Simulation summary

Task: estimate the DFT (r2SCAN) result for Hf2Ge [I4/mcm] (+3% strain applied along the [110] axis) (remark: doubtful).
Answer: energy relative to the unstrained structure 11.29 meV/atom

Q: What does MACE-MPA-0 (machine-learned potential) give for B2 PdAl [Pm-3m] (uniaxial strain ∥ [111]: +1%, transverse dimensions constant)?
A: The energy relative to the unstrained structure is 1.072 meV/atom and the uniaxial stress (tension positive) is 2.347 GPa.

Q: What does hybrid DFT (HSE06) give for UFe3B2 [P6/mmm] (under biaxial strain of +4.5% in the (0001) plane, other dimensions fixed)?
A: The energy relative to the unstrained structure is 84.00 meV/atom and the average in-plane normal stress (+ tensile, − compressive) is 26.19 GPa.

Task: estimate the rigid-ion Morse (force field) result for GeO2 [C2/m] (+1% strain applied along the [001] axis).
Answer: energy relative to the unstrained structure 0.182 meV/atom and uniaxial stress (tension positive) 0.230 GPa

Task: estimate the SevenNet-l3i5 (machine-learned potential) result for NbNiSi3 [Cmmm] (+1.6% strain applied along the [001] axis).
Answer: energy relative to the unstrained structure 1.366 meV/atom and uniaxial stress (tension positive) 1.944 GPa

Q: What does hybrid DFT (HSE06) give for YPd5Al4 [P4/mmm] (-1.5% strain applied along the [100] axis) (remark: doubtful: differences from other cells or methods may come from unequal k-meshes, smearings or other settings)?
A: The energy relative to the unstrained structure is 0.619 meV/atom and the uniaxial stress (tension positive) is -1.039 GPa.

Q: What does DFT (r2SCAN) give for AlB2-type CrB2 [P6/mmm] (biaxial ε∥ = +3%, (0001) plane) (remark: doubtful)?
A: The energy relative to the unstrained structure is 28.40 meV/atom and the average in-plane normal stress (+ tensile, − compressive) is 18.66 GPa.

Q: What does PET-OMAD-S (machine-learned potential) give for a nanosheet of TiSn3Se8 (uniaxially strained in-plane by +1.5%, normal to a shortest lattice vector)?
A: The energy relative to the unstrained structure is 1.462 meV/atom and the uniaxial stress as force per unit width (positive for tension) is 0.761 N/m.

Q: What does GFN1-xTB (tight binding) give for Ti4CN3 [Cmmm] (uniaxial strain ∥ [010]: +1.6%, transverse dimensions constant)?
A: The energy relative to the unstrained structure is 3.149 meV/atom and the uniaxial stress (tension positive) is 5.744 GPa.

Q: What does DFT (r2SCAN) give for 9R perovskite BaSiO3 (under biaxial strain of +1.5% in the (0001) plane, other dimensions fixed) (remark: doubtful: two programs disagree under PBEsol)?
A: The energy relative to the unstrained structure is 5.411 meV/atom.

Q: What does SevenNet-0 (machine-learned potential) give for Pt8Al [I4/mmm] (-1% strain applied along the [001] axis)?
A: The energy relative to the unstrained structure is 0.237 meV/atom and the uniaxial stress (tension positive) is -0.505 GPa.

Q: What does PET-OMAD-S (machine-learned potential) give for K2CdSiTe4 [Fmm2] (+2.25% biaxial strain in the (010) plane)?
A: The energy relative to the unstrained structure is 3.913 meV/atom and the average in-plane normal stress (+ tensile, − compressive) is 0.889 GPa.

Task: estimate the hybrid DFT (HSE06) result for HfZr2Pt4Bi4 [I-42m] (+3.38% shear deformation between [100] and [001]).
Answer: energy relative to the unstrained structure 4.451 meV/atom and stress in shear 1.733 GPa

Task: estimate the MACE-MPA-0 (machine-learned potential) result for ordered CdS0.5Se0.25Te0.25 [P3m1] (-3% strain applied along the [0001] axis).
Answer: energy relative to the unstrained structure 4.367 meV/atom and uniaxial stress (tension positive) -1.510 GPa

Q: What does PET-MAD-S 1.6 (machine-learned potential) give for WTiO4 [I41md] (biaxial ε∥ = +0.8%, (001) plane)?
A: The energy relative to the unstrained structure is 1.588 meV/atom and the average in-plane normal stress (+ tensile, − compressive) is 2.982 GPa.

Task: estimate the rigid-ion Morse (force field) result for Mg2Zn3O5 [Imm2] (-4.5% biaxial strain in the (001) plane, other dimensions held).
Answer: energy relative to the unstrained structure 49.12 meV/atom and average in-plane normal stress (+ tensile, − compressive) -16.39 GPa